First-principles data

rhombohedral V2AuCuO6 (R3)
functional: HSE06
formation energy: -1.53 eV/atom

orthorhombic ZrCdO3 (Pnma)
functional: PBEsol
formation energy: -2.49 eV/atom

Al3B2P3N2 (R3m)
functional: BLYP
remark: doubtful: it includes the strain energy of another functional's geometry
formation energy: -0.36 eV/atom

tetragonal Au2SrGe2 (I4/mmm)
functional: MACE-MPA-0 (machine-learned potential)
formation energy: -0.44 eV/atom

tetragonal CoFeTa4 (I422)
functional: SevenNet-0 (machine-learned potential)
formation energy: -0.27 eV/atom

Ca2GaSi3 (Pmm2)
functional: r2SCAN+SOC
formation energy: -0.44 eV/atom

orthorhombic Zn2MgCaSr2N4 (Amm2)
functional: PET-OMAD-S (machine-learned potential)
formation energy: -0.56 eV/atom

orthorhombic NbTaW2C4 (Pmmm)
functional: PET-OMAD-S (machine-learned potential)
formation energy: -0.22 eV/atom

cubic In2OsTi (F-43m)
functional: PBEsol
formation energy: 0.14 eV/atom

GeSn2Si (Cm)
functional: MACE-MPA-0 (machine-learned potential)
formation energy: 0.18 eV/atom

monoclinic YLi2SbTe3Se (Pm)
functional: r2SCAN
formation energy: -1.11 eV/atom

hexagonal CdSc2 (P63/mmc)
functional: HSE06
formation energy: -0.26 eV/atom

hexagonal Cu3Ni2Pt (P-6m2)
functional: LDA
formation energy: 0.05 eV/atom

ZnAsP (Cm)
functional: vdW-DF3-opt2
formation energy: 0.18 eV/atom

trigonal InSiO3 (P-31m)
functional: r2SCAN
formation energy: -2.14 eV/atom

Hf4AlSiC2 (P-6m2)
functional: vdW-DF3-opt1
remark: doubtful: it includes the strain energy of another functional's geometry
formation energy: -0.81 eV/atom

trigonal ZnSr2As2 (P3m1)
functional: PET-OMat-S (machine-learned potential)
formation energy: -0.84 eV/atom

trigonal SnCu2Au (P3m1)
functional: HSE06
remark: doubtful: it includes the strain energy of another functional's geometry
formation energy: 0.20 eV/atom

tetragonal Hf4CN (I-4m2)
functional: PET-OMAD-S (machine-learned potential)
formation energy: -1.03 eV/atom

rhombohedral RhPt3Ca2 (R-3m)
functional: r2SCAN
formation energy: -0.92 eV/atom

BaRh2Sn (R-3m)
functional: optB88-vdW
formation energy: -0.47 eV/atom

tetragonal RhNiBaGe2 (I-4m2)
functional: HSE06
remark: doubtful: it includes the strain energy of another functional's geometry
formation energy: -0.63 eV/atom

tetragonal RhFeSi2 (P4/mmm)
functional: LDA
remark: doubtful: it includes the strain energy of another functional's geometry
formation energy: -0.55 eV/atom

monoclinic Pb2HgCl4 (C2/m)
functional: PBEsol
formation energy: -0.95 eV/atom